TiTaPt2AlCu3 (Pmm2), (001) biaxial strain, ε_∥ = -3%, ε_⊥ = 0 by DFT (r2SCAN) → D(E) averaged from about 0.2 eV below to about 0.2 eV above E_F 0.577 states/eV per atom, avg. in-plane stress (+ = tension) -13.88 GPa
discandium carbide (P-3m1), at 8 gigapascals by AM05 → D(E) averaged from about 0.2 eV below to about 0.2 eV above E_F 0.845 states/eV per atom, average v_F 2.038 10⁵ m/s
GaSBr (Amm2) by r²SCAN+D3(BJ) → effective mass of electrons 0.29 m0
V2Al5Fe (P-4m2) by DFT (PBEsol) (remark: not the ground state) → D(E) averaged from about 0.2 eV below to about 0.2 eV above E_F 0.748 states/eV per atom, DOS spin polarization near E_F 3.27 %, highest spin moment of any atom 2.047 μ_B
CdHgSeTe (Pmm2), +2% biaxial strain parallel to (010) by DFT (r2SCAN) → cell volume per atom 33.0 Å^3/atom
SrMg3PbN4 (Cm), +1.5% uniaxial strain along [001] by hybrid DFT (HSE06) → calculated lowest direct bandgap 1.340 eV
CsSe3 (P-1) by hybrid DFT (HSE06) → calculated lowest direct bandgap 1.607 eV
Ti2Fe2Rh2SiAl (P-4m2) by PET-OMat-S (machine-learned potential) → polycrystalline shear modulus in the Voigt-Reuss-Hill approximation 91.37 GPa, E_Hill 239.2 GPa, elastic stiffness constant C11 338.7 GPa, elastic stiffness constant C12 125.9 GPa, elastic stiffness constant C13 161.3 GPa, elastic stiffness constant C33 300.3 GPa
Au4CuIn5 (P3m1) by DFT (PBEsol) → cell volume per atom 22.2 Å^3/atom
Ca3HfTiMnO9 (P3m1) by hybrid DFT (HSE06) → highest spin moment of any atom 2.869 μ_B
Pb5C2Ge3 (R3m) by DFT (r2SCAN) → D(E) averaged from about 0.2 eV below to about 0.2 eV above E_F 0.212 states/eV per atom
GaNBr (C2/m) by DFT (LDA) → cell volume per atom 24.5 Å^3/atom
Pd4Au5 (I4/mmm) by DFT (PBEsol) → D(E) averaged from about 0.2 eV below to about 0.2 eV above E_F 0.550 states/eV per atom
Ruddlesden-Popper distrontium stannate (I4/mmm), at 3 gigapascals by DFT (r2SCAN) → effective mass of electrons 0.37 m0
Fe6B3N2 (R-3m), at 6 gigapascals by PBEsol+DMFT → largest screened d-shell local moment in the paramagnetic phase 0.944 μ_B, largest instantaneous d-shell magnetic moment 2.035 μ_B, mass enhancement m*/m 1.947
Na2SrSe2 (P-3m1), +1% biaxial strain parallel to (11-20) by DFT (PBEsol) → harmonic mean of the directional hole effective masses 0.626 m0, total energy per atom referenced to zero strain 0.723 meV per atom, avg. in-plane stress (+ = tension) 0.585 GPa
Zn3Hg3Se5Te (C2/m) by DFT (r2SCAN) → D(E) averaged from about 0.4 eV below to about 0.4 eV above E_F 0.258 states/eV per atom
TlVF8 (Amm2), +2% [001] uniaxial strain by hybrid DFT (HSE06) → first-shell V bond distance (max.) 1.955 Å, avg. transverse strain ε_T -0.770 %
D1a WNi4 by HSE12 → D(E) averaged from about 0.2 eV below to about 0.2 eV above E_F 0.429 states/eV per atom
PtNiGeSi (P4mm) by PET-OMat-S (machine-learned potential) → cell volume per atom 14.2 Å^3/atom
Sc4Pt2PdCu (R-3m) by DFT (PBEsol) → cell volume per atom 17.1 Å^3/atom
CsRbOsO4 (I-4) by vdW-DF3-opt1 → cell volume per atom 25.4 Å^3/atom
Cd2Zn2SeTe3 (Pmm2) by PET-OMat-S+D3(BJ) (machine-learned potential) → B_0 46 GPa
GdScCu4 (P21/m) by SevenNet-l3i5 (machine-learned potential) → B_0 89 GPa
titanium orthosilicate (I41/a), +4.5% [110] uniaxial strain by DD-r²SCANH → calculated energy band gap 4.09 eV
Al5Te6 (C2/m) by hybrid DFT (HSE06) (remark: without LO-TO splitting) → maximum zone-center phonon frequency (no LO-TO splitting) 302 cm⁻¹
KAgCl3 (R-3c), -0.8% biaxial strain in the (0001) plane by DFT (r2SCAN) → cell volume per atom 25.4 Å^3/atom
C6H2B2Cl2O4 (P-1) by DFT (r2SCAN) (remark: doubtful) → harmonic mean of the directional hole effective masses 2.034 m0
perovskite-type Mn4C, +3.6% [001] uniaxial strain by DFT (r2SCAN) → D(E) averaged from about 0.2 eV below to about 0.2 eV above E_F 0.836 states/eV per atom, DOS spin polarization near E_F -25.53 %, highest spin moment of any atom 3.967 μ_B
SnCdSe2 (P4/mmm) by DFT (r2SCAN) → density 6.452 g/cm³, mean NN distance 2.924 Å, lattice constant a 4.138 Å, cell parameter along the c axis 5.849 Å, mean distance between the cadmium site and the 6 closest atoms 2.925 Å
Mg2LaZnSb3 (P63/mmc) by hybrid DFT (HSE06) → formation enthalpy -0.70 eV per atom
MgSbS2I (C2/m) by DD-r²SCANH → calculated energy band gap 2.18 eV